First-principles data

When Au7GaBi2 (space group P-4m2) is calculated with r²SCAN, the density of electronic states at ε_F is 0.35 per eV per atom. When RuNi2Se4 (space group P-1, #2) is calculated with r²SCAN, the size of the Ru NMR quadrupolar coupling C_Q is 66.1 MHz and the highest-frequency Ru NQR line is 17.7 MHz. When YKGe2Br8 (space group P-1, #2) is calculated with HSE06, the computed electronic band gap is 3.80 eV. When Ca3Pd2Zn2P4 (space group P-3m1) is calculated with r²SCAN, the density of electronic states at ε_F is 0.27 per eV per atom. When Al2CuY8 (space group C2/m, #12) is calculated with r²SCAN, the Cu-site V_zz is 0.60 ×10²¹ V/m², the η_Q(Cu) is 0.47, the size of the Cu NMR quadrupolar coupling C_Q is 3.20 MHz, the highest-frequency Cu NQR line is 1.66 MHz, the Al-site V_zz is 1.18 ×10²¹ V/m² and the η_Q(Al) is 0.77. We ran r²SCAN on Rh2Co7Fe (space group P-1, #2) and found that its mean net atomic charge of Fe from Bader analysis is 0.39 e, its mean net atomic charge of Co from Bader analysis is 0.10 e and its mean net atomic charge of Rh from Bader analysis is -0.56 e. When LaAu4Si2 (space group Cmmm) is calculated with r²SCAN, the density of states at the Fermi energy including spin-orbit interaction is 0.32 per eV per atom. We ran r²SCAN+rVV10 on PtNbSe4 (space group Cm, #8) and found that its perceptual lightness L* is 67, its a* coordinate in CIELAB color space is 4, its colour coordinate b* is -5 and its C* value in CIELAB color space is 6. When Pr3Si2O8Cl (space group C2/c, #15) is calculated with HSE06 (remark: 4f levels left out), the computed electronic band gap is 6.77 eV. When WCoPt (space group Imm2) is calculated with r²SCAN, the magnetic moment per atom is 0.00 μB per atom. When ordered InI0.8Cl0.2 (space group I4, #79) is calculated with r²SCAN+rVV10, the computed electronic band gap is 1.80 eV. We ran r²SCAN+U on PuCe3O8 (space group Cmmm, #65) and found that its magnetic moment per atom is 0.33 μB per atom. When Ba2MgIr4Si4 (space group Cmcm) is calculated with r²SCAN, the average volume of barium atoms by Bader partitioning is 24.7 Å3, the average volume of magnesium atoms by Bader partitioning is 7.3 Å3, the average volume of iridium atoms by Bader partitioning is 26.6 Å3 and the average volume of silicon atoms by Bader partitioning is 13.7 Å3. We ran r²SCAN on RuCo3Hf2 (space group R-3m, #166) and found that its Co–Co nearest-neighbor distance is 2.44 Å, its minimum cobalt–ruthenium bond distance d_min is 2.52 Å and its minimum hafnium–ruthenium bond distance d_min is 2.88 Å. We ran r²SCAN on ordered Zr0.5Ti0.5Mn (space group P4/mmm, #123) and found that its reflectance (λ = 450 nm) is 42 %, its reflectance (λ = 550 nm) is 41 %, its reflectance (λ = 633 nm) is 45 % and its reflectance (λ = 650 nm) is 47 %. When PbBa4SeBr2 (space group P2/m, #10) is calculated with r²SCAN+rVV10, the formation enthalpy is -1.78 eV/atom. We ran r²SCAN+rVV10 on RbCu2SnCl8 (space group P-1) and found that its electron effective mass m_e* along the b direction is 5.4 mₑ and its m_e* (4° from a*) is 33 mₑ. When AuPd2Te4 (space group C2/m, #12) is calculated with r²SCAN+rVV10, the density of states at the Fermi energy including spin-orbit interaction is 0.54 per eV per atom. When NpInCsCl6 (space group P312, #149) is calculated with r²SCAN+U, the computed electronic band gap is 1.58 eV. When Cs3KCa2F9 (space group P-3m1) is calculated with r²SCAN, the density of electronic states at ε_F is 0.99 per eV per atom. We ran r²SCAN+U on CeNaK2Cl6 (space group P21/c, #14) and found that its opposite-spin valence band edge below the VBM is 2.29 eV and its opposite-spin conduction band edge above the CBM is 0.84 eV. When AgRuY4 (space group F-43m, #216) is calculated with r²SCAN, the real dielectric function ε_1(633 nm) is 5.0 and the dielectric loss factor ε″ at 633 nm wavelength is 23. We ran r²SCAN on MnSr5N5 (space group C2/m, #12) and found that its minimum manganese–nitrogen bond distance d_min is 1.73 Å and its minimum strontium–nitrogen bond distance d_min is 2.52 Å. We ran r²SCAN+rVV10 on PtBr (space group R-3m, #166) and found that its Pt 5d orbital occupancy per atom is 8.7, its occupied Pt 5d band centre relative to the VBM is -3.04 eV, its Br 4p orbital occupancy per atom is 5.2 and its occupied Br 4p band centre relative to the VBM is -4.21 eV.